Computed values

Within r2SCAN+rVV10, the reaction C-C + HBr → C-Br + H-C of one molecule with one C-C bond in a-C:H with 36 at.% H (modeled as C96H54) (at one 1.55 Å bond picked for a low product, with the attacked C bonded to 1 H and 2 C, and the leaving C to 1 H and 3 C at angles of 103°, 114° and 117° to the bond, in the product) (remark: the glass is a bond-switching model; the molecule splits at another bond first) is found to have a distance between the attacked and leaving C atoms of 3.97 Å, an interatomic distance from the attacked C center to the Br of the reacting molecule of 1.86 Å, a separation between the incoming molecule's Br and the transferred H of 2.95 Å and a d(C_leaving–H_transferred) of 1.10 Å.